* K2Ag4S3 (space group C2/m), Ba on K's site, site 4i at 0.17 0 0.34, in the growth that favours it most: r²SCAN with HSE06 band edges formation energy ΔE_f with the Fermi level at the center of the bandgap 0.61 eV
* Mg2TaN3 (space group C2/m), interstitial Mg, in the growth that favours it most: r²SCAN with HSE06 band edges (remark: further charges may be stable) formation energy ΔE_f with the Fermi level at the center of the bandgap 2.98 eV
* Bi2BrO4Tb (space group P4/mmm), Sn atom occupying a Bi lattice site (SnBi), at the defect's most favorable μ limit: r²SCAN with HSE06 band edges formation energy ΔE_f with the Fermi level at the center of the bandgap 1.23 eV
* O2Si (space group Cc), B atom occupying a Si lattice site (BSi), Wyckoff position 4a at (0, 0.13, 0), chemical potentials most favourable to the defect: r²SCAN with HSE06 band edges (remark: further charges may be stable) formation energy ΔE_f with the Fermi level at the center of the bandgap 0.93 eV